When an O atom (bonded to 2 In and 2 Ga; 3.98 Å from the defect) at interstitial H (charge -1; as a hydroxyl; nearest metals Ga at 2.4 Å, Ga at 2.4 Å, Zn at 2.5 Å, In at 3.1 Å and In at 3.2 Å) in amorphous InGaZnO$_4$ generated with a cooling rate of 3 K/ps is calculated with LAK on r2SCAN geometries (remark: such values missed their lab check; a learned potential made the glass; metals trap two of the electrons, and in HSE06 such forms are almost never as stable as charge +1; includes a lasting rearrangement of the glass), the C_Q(¹⁷O) is -2.13 MHz.